compound, case, functional, remark, ⟨d(P–Zn)⟩ over 4 Zn neighbors of the defect P [Å], net spin magnetic moment [Bohr magnetons]
B4 zinc oxide, "substitutional P impurity at the O site (P_O), q = 0, point group Cs", DFT-r2SCAN, may depend on the cell's size and k-points, 2.252, 1